At the r²SCAN level, LaMgSi2 (I41/amd) shows a real dielectric function ε1(633 nm) of 3.5 and an ε″(633 nm) of 21.

According to r²SCAN, BaPd2Si2 (C2/c) has a real dielectric function ε1(633 nm) of 0.57 and an ε″(633 nm) of 15.

At the r²SCAN level, AlAuLa (#44) shows a real dielectric function ε1(633 nm) of 0.66 and an ε″(633 nm) of 18.

According to r2SCAN+rVV10, La3ZnN (Pnma) has a real dielectric function ε1(633 nm) of -2.4 and an ε″(633 nm) of 20.

At the r²SCAN level, CaMgPtIn (Amm2) shows a real dielectric function ε1(633 nm) of -5.3 and an ε″(633 nm) of 11.

At the r²SCAN level, Al7Ga (#225) shows a real dielectric function ε1(633 nm) of -62 and an ε″(633 nm) of 35.

According to r²SCAN, Heusler SnPd2Sc (#225) has a real dielectric function ε1(633 nm) of -5.5 and an ε″(633 nm) of 12.

According to r²SCAN, Sr2Cu7Al12 (P-3) has a real dielectric function ε1(633 nm) of -9.8 and an ε″(633 nm) of 28.

At the r²SCAN level, Ni3Hf2Si4 (#64) shows a real dielectric function ε1(633 nm) of 4.5 and an ε″(633 nm) of 18.

At the r²SCAN level, ZnAg2CuY4 (#166) shows a real dielectric function ε1(633 nm) of -2.5 and an ε″(633 nm) of 8.9.

According to r²SCAN, Al3Pd2Ti (#123) has a real dielectric function ε1(633 nm) of -5.3 and an ε″(633 nm) of 16.

According to r²SCAN, YCmO4 (#166) has a real dielectric function ε1(633 nm) of 3.4 and an ε″(633 nm) of 6.4.